## tantalum metal (Ta) (#229), interstitial nitrogen atom (Nᵢ), at 1 bar N₂, assuming no compound formation
r²SCAN+rVV10 on rescaled r²SCAN geometries results
remark: the same calculation in r2SCAN missed its lab check on heats of solution; beyond the dilute limit, so only a formal value
log10 of the solubility in N atoms per host atom (100 °C): 37.5
log10 of the solubility in N atoms per host atom (400 °C): 19.0
log10 of the solubility in N atoms per host atom (800 °C): 10.5

## tungsten semicarbide (W₂C) (#162), interstitial nitrogen atom (Nᵢ), N_C plus the kicked-out C atom, p_N₂ = 1 bar, competing compounds not considered
PBEsol on rescaled r²SCAN geometries results
remark: not checked against measurements; the lowest interstitial has a host atom off its site, which may take a high barrier to reach; in the undisturbed crystal it would dissolve less, bind to vacancies more strongly and perhaps move faster
log10 of the solubility in N atoms per host atom (100 °C): -12.7
log10 of the solubility in N atoms per host atom (400 °C): -9.0
log10 of the solubility in N atoms per host atom (800 °C): -7.2

## elemental silver (Ag) (#225), interstitial nitrogen atom (Nᵢ), at 1 bar N₂, assuming no compound formation
RPBE on rescaled r²SCAN geometries results
remark: the same calculation in r2SCAN missed its lab check on heats of solution
log10 of the solubility in N atoms per host atom (100 °C): -51.5
log10 of the solubility in N atoms per host atom (400 °C): -30.4
log10 of the solubility in N atoms per host atom (800 °C): -20.5